| Crystal | Space group | Method | BEEF-vdW ensemble standard deviation of the OOH adsorption energy [eV] |
|---|---|---|---|
| (11-21)-oriented InLaPt surface | P-62m, No. 189 | the study of adsorption in BEEF-vdW (on RPBE's structures) | 0.33 |